At the DFT (PBEsol) level, the band of the torsion of OH bonded to Ga (one mode per cell) at the reacting site before the step O-H* + HfCl4 → O-HfCl3* + HCl on amorphous InGaZnO4 with a surface OH density of 6.9 nm⁻² (1.2 nm² cell) (remark: such values missed their lab check in r2SCAN+rVV10; one small patch, and a learned potential made the glass) shows a harmonic frequency of 576 1/cm. At the RPBE at r2SCAN's lattice level, the vacancy-B pair (v_N–B_Ga) in wurtzite GaN in P6_3mc, #186 (charge +1, C3v symmetry, local vibrational mode: the highest of 5, 2-fold degenerate) shows a harmonic vibrational frequency of 955 1/cm. According to DFT (PBEsol), the band of the bend of SiH bonded to three Ru (mixed with the antisymmetric stretch of H bonded to Ru and Si; the 2nd highest in wavenumber of 3 such; one mode per cell) at the reacting site before the step Cl* + SiH3* → SiH3Cl (earlier: SiH3Cl dissociates at its bond to Cl) on bare ruthenium (0001) substrate (1.0 nm² cell) (remark: such values missed their lab check in r2SCAN+rVV10) has a harmonic frequency of 551 1/cm. At the r2SCAN+rVV10 level, the band of the O-H stretch of hydrogen-bonded OH bonded to Hf and Si (one mode per cell) at the reacting site after the step O-HfCl3* + H2 → O-HfHCl2* + HCl (earlier: HfCl4 binds at O-H and loses Cl as HCl) on α-cristobalite SiO2(101) slab bearing 4.9 single silanols (≡Si-OH) per square nanometer of surface (1.6 nm² cell) (remark: such values missed their lab check in r2SCAN+rVV10; the product may have lower forms) shows a harmonic frequency of 3552 1/cm and a harmonic freq. (deuterated, H → D) of 2587 1/cm. At the r2SCAN+rVV10 level, a gain peak (mostly the antisymmetric C-H stretch of CH3 bonded to N) in the infrared difference spectrum (after less before, reacting groups only, field normal to the surface, 20 cm-1 line width) of the step Si-H* + Hf(NEtMe)4 → Si-Hf(NEtMe)3* + HNEtMe on H/Si(100)-(2×1) at 1 ML coverage (one H on each dimerized Si) (1.2 nm² cell) (remark: the product may have lower forms) shows a harmonic frequency of 3003 1/cm. According to rev-vdW-DF2, the band of the bend of OH bonded to two Hf (the 2nd highest in wavenumber of 3 such; 3 modes per cell) at the reacting site after the step O-H* + O-MoO2Cl* → (O)2MoO2* + HCl (earlier: MoO2Cl2 binds at O-H and loses Cl as HCl) on HfO2(001) (monoclinic, hydroxylated, 7.6 bridging OH/nm²) (1.1 nm² cell) (remark: such values missed their lab check in r2SCAN+rVV10; the product may have lower forms) has an intensity-weighted mean harmonic frequency of 759 1/cm. At the r2SCAN+rVV10 level, the band of the symmetric Rh-C stretch of CH2 bonded to C and two Rh (mixed with the skeletal bend at CH2 bonded to C and two Rh; skeletal bend at Rh bonded to C and 9 Rh; one mode per cell) at the reacting site before the step Et* + H* → C2H6 (earlier: C2H6 dissociates at a bond to H) on bare rhodium (111) substrate (1.0 nm² cell) (remark: such values missed their lab check in r2SCAN+rVV10) shows a harmonic frequency of 425 1/cm and a harmonic freq. (deuterated, H → D) of 393 1/cm. At the DFT (PBEsol) level, the band of the antisymmetric N-C stretch of CH3 bonded to N (one mode per cell) at the reacting site after the step SiMe3(NMe2) → SiMe3* + NMe2* on clean Ge(100)-p(2×2) with buckled dimers (1.3 nm² cell) (remark: the product may have lower forms) shows a harmonic frequency of 1189 1/cm.